Simulation summary

Compound, Case, Functional, Remark, Minimum F–Ru bond distance to the substrate [Å], Longest F–Ru bond length to the surface [Å], Vertical position with respect to the top non-H surface atom prior to adsorption [Å]
"Ru(0001), with a quarter layer of O in hcp hollows (2×2)", "F atom (bonded to 3 Ru of the surface) of reacted CF (split into CO (with O from the slab, on Ru) and F (on Ru)), coverage 0.99 per nm²", r2SCAN+rVV10, other products may be lower, 2.23, 2.28, 0.4